Formula  Case  Theory  Remark  Quadrupole coupling C_Q of ¹⁷O [MHz]
low-density amorphous InGaZnO4 (5.53 g/cm³)  O atom (bonded to 1 In, 1 Ga and 2 Zn; 3.52 Å from the defect) at an O vacancy holding one H (charge -1; as H on metal; the missing O was bonded to 2 In, 1 Ga and 1 Zn; nearest metals Zn at 1.6 Å, In at 2.0 Å, In at 2.7 Å, Ga at 3.3 Å and Zn at 3.4 Å)  HSE06 on r2SCAN geometries  such values missed their lab check; a learned potential made the glass; metals trap two of the electrons, and in HSE06 such forms are almost never as stable as charge +1; includes a lasting rearrangement of the glass; the sign means little, as η is near 1  -2.50
amorphous mixed oxide of indium, gallium and zinc in the atomic proportions 5:1:6  O atom (bonded to 2 In and 2 Zn; 3.76 Å from the defect) at an O vacancy holding one H (charge +1; as H on metal; the missing O was bonded to 2 In and 2 Zn; nearest metals Zn at 1.9 Å, In at 2.0 Å, In at 2.2 Å, Zn at 2.4 Å and Zn at 3.0 Å)  HSE06 on r2SCAN geometries  such values missed their lab check; a learned potential made the glass; the sign means little, as η is near 1  2.77
a-InZnO (In:Zn = 1:3)  O atom (bonded to 1 In and 3 Zn at 1.93 to 2.11 Å), undefected host, quenched structure no. 1  LAK on r2SCAN geometries  such values missed their lab check; a learned potential made the glass  4.32
amorphous mixed oxide of indium, gallium and zinc in the atomic proportions 5:1:3  O atom (bonded to 4 In at 2.10 to 2.37 Å), undefected host, quenched structure no. 3  r2SCAN with semicore states  such values missed their lab check; a learned potential made the glass  0.67